Computed values

- 2×1-reconstructed Si(100) surface with each dimer atom capped by a single hydrogen atom, reaction Si-H* + MgCp2 → Si-C5H5* + MgH(C5H5) (ligand's swap with surface hydrogen), calculated in a cell of 1.18 square nanometers: HSE06-D3(BJ)//r²SCAN+rVV10 with a ωB97M-V cluster correction (remark: not checked against measurements) initial-state adsorption energy ΔE$_{ads}$ (negative if energetically favourable) -0.58 eV, overall reaction energy ΔE (isolated reactants → isolated products) 1.04 eV, pre-desorption reaction energy E$_{rxn}$ (vs. separated reactants) 0.66 eV, ΔE for desorption of the volatile product 0.39 eV
- hydroxylated α-cristobalite SiO$_2$(101) with 4.9 single silanols per nm², reaction O-WCl4* + H2O2 → O-WCl3(OOH)* + HCl (co-reactant's ligand exchange; following O-H* + WCl5 → O-WCl4* + HCl; the grafted W is bonded to one O and one OH of the surface), cell cross-section 1.63 nm² parallel to the surface: r²SCAN+rVV10 (remark: not checked against measurements) binding energy before reaction (negative if bound) -1.27 eV, reaction energy ΔE, separated reactants → separated products -0.07 eV, energy of the separated products relative to the separated reactants, at the best site found -0.37 eV, pre-desorption reaction energy, from separated reactants to adsorbed products -0.32 eV, energy cost of desorbing the gaseous product from the surface 0.25 eV